First-principles data

When ScYRb2S4 (space group P-3m1) is calculated with r2SCAN+D3(BJ)-ATM, the formation energy is -2.2 eV per atom.
When MgHf2Zr (space group P4mm) is calculated with DFT-r2SCAN, the formation energy is 0.0 eV per atom.
We ran DFT-r2SCAN on BiSO3F (space group P2_1/m) and found that its formation energy is -1.6 eV per atom.
When Ga2GeS (space group I-42d) is calculated with optB88-vdW, the formation energy is -0.4 eV per atom.
When RhNi3Si2 (space group Pmc21) is calculated with DFT-PBEsol, the formation energy is -0.7 eV per atom.
When NaFrH2 (space group P4/nmm) is calculated with DFT-r2SCAN, the formation energy is -0.2 eV per atom.
We ran PET-OMAD-S (machine-learned potential) on WSi2 (space group Cmcm) and found that its formation energy is -0.2 eV per atom. In experiments on WSi2 (C11 tetragonal, I4/mmm), the formation enthalpy is -22 kcal/mol.
We ran DFT-HSE06 on Na2Sb2Se3S (space group Pm) and found that its formation energy is -0.7 eV per atom.